Ga2AlSbAs2 in Cm; MS-PBEl; hole effective mass m_h* harmonically averaged over directions 0.132 m0
Zn6HfO8 in Fm-3m; DFT (PBEsol); hole effective mass m_h* harmonically averaged over directions 0.852 m0; shear modulus (VRH average) 56.20 GPa; E_Hill 150.1 GPa; elastic stiffness c11 205.2 GPa; elastic stiffness c12 125.0 GPa
SbGaF6 in R-3; r2SCAN meta-GGA (remark: doubtful); hole effective mass m_h* harmonically averaged over directions 2.157 m0
CsBaAs in P4/nmm; r2SCAN meta-GGA (remark: doubtful); hole effective mass m_h* harmonically averaged over directions 1.285 m0
Cs2Rb6Te3Se in Fmm2; N12; hole effective mass m_h* harmonically averaged over directions 2.289 m0; shear modulus (VRH average) 5.25 GPa; E_Hill 13.62 GPa; maximum zone-centre vibrational frequency of the computational cell 85.11 cm⁻¹; mixing energy relative to CsRb3Te2 and CsRb3Se2 in the P-4m2 structure 4.364 meV per atom; VRH Poisson's ratio 0.297
B4As3P in P-43m; r2SCAN meta-GGA; hole effective mass m_h* harmonically averaged over directions 0.237 m0; shear modulus (VRH average) 145.2 GPa; E_Hill 328.9 GPa; maximum zone-centre vibrational frequency of the computational cell 758.5 cm⁻¹; mixing energy relative to BP and BAs in the F-43m structure 11.50 meV per atom; VRH Poisson's ratio 0.133
Pb2MgS2Se in P-3m1; r2SCAN meta-GGA; hole effective mass m_h* harmonically averaged over directions 0.256 m0
ordered Al0.5Ga1.5Te3 in P1; rSCAN; hole effective mass m_h* harmonically averaged over directions 0.399 m0
ordered Sc0.5In0.5N in P4/nmm; DFT-LDA (remark: doubtful: the gap is so narrow that the bands may be inverted); hole effective mass m_h* harmonically averaged over directions 0.477 m0
CsRbO2 in C2221; DFT-LDA; hole effective mass m_h* harmonically averaged over directions 4.772 m0
K2PtP2 in Cmcm; DFT (PBEsol) (remark: doubtful); hole effective mass m_h* harmonically averaged over directions 0.402 m0
ZnIn2S2Se2 in C2; PBEsol+U; hole effective mass m_h* harmonically averaged over directions 0.323 m0
SrThCl6 in R-3; MS0 (remark: doubtful); hole effective mass m_h* harmonically averaged over directions 4.228 m0
Be2CuGaS4 in I-42m; DFT (PBEsol); hole effective mass m_h* harmonically averaged over directions 0.545 m0; shear modulus (VRH average) 49.57 GPa; E_Hill 126.3 GPa; elastic stiffness c11 136.2 GPa; elastic stiffness c12 68.95 GPa
AgAlGeSe3S in P1; r2SCAN meta-GGA (remark: doubtful); hole effective mass m_h* harmonically averaged over directions 1.197 m0
MgZnSe2 in Cm; r²SCAN+D3(BJ)-ATM; hole effective mass m_h* harmonically averaged over directions 0.420 m0
InAl2Se3 in C2/m; r²SCAN+D4; hole effective mass m_h* harmonically averaged over directions 0.945 m0
CaZnSi2N4 in I-4; HLE17 (remark: doubtful); hole effective mass m_h* harmonically averaged over directions 3.763 m0
CsMgAuSe2 in P2/c; r²SCAN+D3(BJ)+SOC (remark: doubtful); hole effective mass m_h* harmonically averaged over directions 0.544 m0
NaLi2N in I-4m2; r2SCAN meta-GGA; hole effective mass m_h* harmonically averaged over directions 1.875 m0
KRhTe2 in P-3m1; DFT (PBEsol); hole effective mass m_h* harmonically averaged over directions 0.604 m0; shear modulus (VRH average) 25.47 GPa; E_Hill 64.51 GPa; elastic stiffness c11 96.86 GPa; elastic stiffness c12 33.76 GPa
BeCdGeO4 in I-4; DFT-LDA; hole effective mass m_h* harmonically averaged over directions 2.086 m0
ScSI in R-3m; optB86b-vdW; hole effective mass m_h* harmonically averaged over directions 0.699 m0
CaBeAsH in P3m1; HLE16; hole effective mass m_h* harmonically averaged over directions 0.697 m0